Crystal; Space group; Functional; Electronic density of states near the Fermi level (within about 0.2 eV) [states/eV per atom]; VRH shear modulus G [GPa]; Young's modulus E in the Hill approximation [GPa]; Elastic tensor component C11 [GPa]; Elastic tensor component C12 [GPa]; Elastic tensor component C13 [GPa]
rhombohedral Zr₆CN₃; #146; PBE; 0.622; 107.8; 272.2; 332.6; 129.8; 111.5